{"compound": "LaIrAl3", "space_group": "No. 107", "method": "DFT-r2SCAN", "principal EFG component Vzz at the Ir site [×10²¹ V/m²]": -0.78, "EFG asymmetry (Ir)": 0.00}
{"compound": "Zr3CoNiPtAl3", "space_group": "P-6", "method": "DFT-r2SCAN", "principal EFG component Vzz at the Pt site [×10²¹ V/m²]": 45.7, "EFG asymmetry (Pt)": 0.00}
{"compound": "CuAuSe3", "space_group": "Pnma", "method": "DFT-r2SCAN", "principal EFG component Vzz at the Au site [×10²¹ V/m²]": 15.4, "EFG asymmetry (Au)": 0.78}
{"compound": "FePd2Pt5", "space_group": "No. 139", "method": "DFT-r2SCAN", "principal EFG component Vzz at the Pd site [×10²¹ V/m²]": 0.11, "unsigned quadrupole coupling constant (QCC) of Pd [MHz]": 1.79, "max. NQR freq. (Pd) [MHz]": 0.537}
{"compound": "Ca2Pt3AuSi4", "space_group": "No. 115", "method": "DFT-r2SCAN", "principal EFG component Vzz at the Au site [×10²¹ V/m²]": 4.39, "EFG asymmetry (Au)": 0.00}
{"compound": "HgIn4Br4", "space_group": "No. 12", "method": "r2SCAN+rVV10", "principal EFG component Vzz at the Hg site [×10²¹ V/m²]": -16.6, "EFG asymmetry (Hg)": 0.85, "unsigned quadrupole coupling constant (QCC) of Hg [MHz]": 156, "max. NQR freq. (Hg) [MHz]": 86.8}
{"compound": "Li2AgOsCl8", "space_group": "No. 2", "method": "r2SCAN+rVV10", "principal EFG component Vzz at the Os site [×10²¹ V/m²]": -13.4, "EFG asymmetry (Os)": 0.30, "unsigned quadrupole coupling constant (QCC) of Os [MHz]": 278, "max. NQR freq. (Os) [MHz]": 141}
{"compound": "Sr3LaBiCu2HgO10", "space_group": "No. 1", "method": "r2SCAN+U", "principal EFG component Vzz at the Hg site [×10²¹ V/m²]": -69.0, "EFG asymmetry (Hg)": 0.06, "unsigned quadrupole coupling constant (QCC) of Hg [MHz]": 646, "max. NQR freq. (Hg) [MHz]": 323}
{"compound": "TiV2Pt", "space_group": "No. 131", "method": "DFT-r2SCAN", "principal EFG component Vzz at the Pt site [×10²¹ V/m²]": -3.40, "EFG asymmetry (Pt)": 0.92}
{"compound": "WMnPt2", "space_group": "No. 123", "method": "DFT-r2SCAN", "principal EFG component Vzz at the Pt site [×10²¹ V/m²]": -4.49, "EFG asymmetry (Pt)": 0.00}
{"compound": "Y5Pt2Sb", "space_group": "No. 140", "method": "DFT-r2SCAN", "principal EFG component Vzz at the Pt site [×10²¹ V/m²]": 10.4, "EFG asymmetry (Pt)": 0.51}
{"compound": "Nb2PtAu", "space_group": "I4/mmm", "method": "DFT-r2SCAN", "principal EFG component Vzz at the Pt site [×10²¹ V/m²]": -16.9, "EFG asymmetry (Pt)": 0.00}
{"compound": "TiTa2Ir", "space_group": "No. 131", "method": "DFT-r2SCAN", "principal EFG component Vzz at the Ir site [×10²¹ V/m²]": -7.51, "EFG asymmetry (Ir)": 0.79, "unsigned quadrupole coupling constant (QCC) of Ir [MHz]": 148, "max. NQR freq. (Ir) [MHz]": 81.4}
{"compound": "Y2NiIrGa4", "space_group": "Amm2", "method": "DFT-r2SCAN", "principal EFG component Vzz at the Ir site [×10²¹ V/m²]": 7.63, "EFG asymmetry (Ir)": 0.11}
{"compound": "Ca2PdAu", "space_group": "No. 123", "method": "DFT-r2SCAN", "principal EFG component Vzz at the Au site [×10²¹ V/m²]": 1.28, "EFG asymmetry (Au)": 0.00, "unsigned quadrupole coupling constant (QCC) of Au [MHz]": 16.9, "max. NQR freq. (Au) [MHz]": 8.44}
{"compound": "La3Pt2In3", "space_group": "No. 189", "method": "DFT-r2SCAN", "principal EFG component Vzz at the Pt site [×10²¹ V/m²]": 31.2, "EFG asymmetry (Pt)": 0.00}
{"compound": "Hg3Cd3Sb2Br6", "space_group": "P-3m1", "method": "r2SCAN+rVV10", "principal EFG component Vzz at the Hg site [×10²¹ V/m²]": -70.5, "EFG asymmetry (Hg)": 0.06, "unsigned quadrupole coupling constant (QCC) of Hg [MHz]": 659, "max. NQR freq. (Hg) [MHz]": 330}
{"compound": "Co3Ni12Ir", "space_group": "No. 123", "method": "DFT-r2SCAN", "principal EFG component Vzz at the Ir site [×10²¹ V/m²]": -3.59, "EFG asymmetry (Ir)": 0.00, "unsigned quadrupole coupling constant (QCC) of Ir [MHz]": 70.7, "max. NQR freq. (Ir) [MHz]": 35.4}
{"compound": "ZrPtZn3", "space_group": "No. 11", "method": "DFT-r2SCAN", "principal EFG component Vzz at the Pt site [×10²¹ V/m²]": -5.10, "EFG asymmetry (Pt)": 0.68}
{"compound": "Y6Ni2S", "space_group": "P21/c", "method": "DFT-r2SCAN", "principal EFG component Vzz at the Ni site [×10²¹ V/m²]": 5.97, "EFG asymmetry (Ni)": 0.83, "unsigned quadrupole coupling constant (QCC) of Ni [MHz]": 23.4, "max. NQR freq. (Ni) [MHz]": 13.0, "principal EFG component Vzz at the S site [×10²¹ V/m²]": -1.08, "EFG asymmetry (S)": 0.17}
{"compound": "IrPtAg", "space_group": "No. 129", "method": "DFT-r2SCAN", "principal EFG component Vzz at the Ag site [×10²¹ V/m²]": -0.12}
{"compound": "Ba3InSi", "space_group": "C2/m", "method": "DFT-r2SCAN", "principal EFG component Vzz at the In site [×10²¹ V/m²]": 12.4, "EFG asymmetry (In)": 0.61, "unsigned quadrupole coupling constant (QCC) of In [MHz]": 231, "max. NQR freq. (In) [MHz]": 37.3, "principal EFG component Vzz at the Si site [×10²¹ V/m²]": -4.52, "EFG asymmetry (Si)": 0.57}
{"compound": "Zr2Au3", "space_group": "No. 139", "method": "DFT-r2SCAN", "principal EFG component Vzz at the Zr site [×10²¹ V/m²]": -0.27}
{"compound": "Y2AuGe", "space_group": "P21/m", "method": "DFT-r2SCAN", "principal EFG component Vzz at the Au site [×10²¹ V/m²]": -14.8, "EFG asymmetry (Au)": 0.85, "unsigned quadrupole coupling constant (QCC) of Au [MHz]": 196, "max. NQR freq. (Au) [MHz]": 109}